Computed values

At the DD-PBE0 on HSE06 geometries level, the point defect In_Al in alpha-Al2O3 in R-3c (charge -1, spin 1/2, about C3 symmetry, nucleus: O with 4 Al at 1.80 to 2.03 Å, 4.23 Å from the atom with the most spin, mean of 3 alike) (remark: this charge is never the stable one; the sign means little, as η is near 1) shows an eQV_zz/h at the ¹⁷O nucleus of -2.28 MHz.

At the r2SCAN on HSE06 geometries level, the point defect P_O in monoclinic HfO2 (charge 0, spin 1/2, on the O site with 3 Hf at a mean 2.08 Å, about C1 symmetry, nucleus: O with 3 Hf at 2.06 to 2.15 Å, 3.12 Å from the atom with the most spin) (remark: this charge is never the stable one) shows an eQV_zz/h at the ¹⁷O nucleus of -0.67 MHz and a net spin within the atom's Voronoi cell of 0.028 electrons.

At the r2SCAN on HSE06 geometries level, F on O's site next to a vacancy of Si in α-quartz SiO2 in P3221 (charge 0, spin 1/2, about C1 symmetry, nucleus: O with 1 O at 1.45 Å and 1 Si at 1.69 Å, 2.81 Å from the atom with the most spin) shows an eQV_zz/h at the ¹⁷O nucleus of -19.3 MHz and a net spin within the atom's Voronoi cell of 0.020 electrons.

According to r2SCAN on HSE06 geometries, the point defect V_O in baddeleyite (ZrO2) (charge +1, spin 1/2, on the O site with 3 Zr at a mean 2.09 Å, about C1 symmetry, nucleus: O with 4 Zr at 2.12 to 2.36 Å, 4.43 Å from the atom with the most spin) has an eQV_zz/h at the ¹⁷O nucleus of -0.75 MHz and a net spin within the atom's Voronoi cell of 0.060 electrons.

According to r2SCAN on HSE06 geometries, substitutional technetium on the gallium site in indium gallium zinc oxide (InGaZnO₄) in P2/m, #10 (Ga and Zn ordered in rows, charge +2, spin 1, about Cs symmetry, nucleus: O with 1 Tc at 1.94 Å and 3 In at 2.25 to 2.31 Å, 1.94 Å from the atom with the most spin) has an eQV_zz/h at the ¹⁷O nucleus of -2.32 MHz and a net spin within the atom's Voronoi cell of 0.112 electrons.

At the r2SCAN on HSE06 geometries level, the point defect V_O in hafnon (HfSiO4) (charge -3, spin 1/2, about Cs symmetry, nucleus: O with 1 Si at 1.62 Å and 2 Hf at 2.16 to 2.17 Å, 3.69 Å from the atom with the most spin, mean of 2 alike) (remark: the state is in doubt) shows an eQV_zz/h at the ¹⁷O nucleus of -2.58 MHz and a net spin within the atom's Voronoi cell of 0.041 electrons.

At the PBEsol on HSE06 geometries level, the point defect C_O in ZnO (charge 0, spin 1, about C1 symmetry, nucleus: O with 4 Zn at 1.97 to 2.00 Å, 3.18 Å from the atom with the most spin, mean of 2 alike) (remark: the sign means little, as η is near 1) shows an eQV_zz/h at the ¹⁷O nucleus of 0.48 MHz.

At the r2SCAN on HSE06 geometries level, the point defect O_i in monoclinic Ga2O3 (charge -1, spin 1/2, about Ci symmetry, nucleus: O with 2 Ga at 2.00 Å and 2 O at 2.13 Å, part of the defect and with the most spin) (remark: this charge is never the stable one) shows an eQV_zz/h at the ¹⁷O nucleus of -9.10 MHz and a net spin within the atom's Voronoi cell of 0.660 electrons.

According to r2SCAN on HSE06 geometries, a vacancy of O next to a vacancy of Zr in HfZrO4 in Pc (polar orthorhombic phase, Hf and Zr in alternate (001) planes, charge -3, spin 1/2, on the O site with 1 Hf and 2 Zr at a mean 2.11 Å, about C1 symmetry, nucleus: O with 1 Zr at 1.92 Å and 1 Hf at 2.00 Å, 4.85 Å from the atom with the most spin) has an eQV_zz/h at the ¹⁷O nucleus of -0.87 MHz and a net spin within the atom's Voronoi cell of 0.034 electrons.

According to PBEsol on HSE06 geometries, the point defect Cu_Ti in anatase TiO2 in I4_1/amd (charge 0, spin 3/2, about C2v symmetry, nucleus: O with 2 Ti at 1.92 Å and 1 Cu at 1.97 Å, 1.97 Å from the atom with the most spin) (remark: a lower, rearranged state exists; the sign means little, as η is near 1) has an eQV_zz/h at the ¹⁷O nucleus of -3.18 MHz.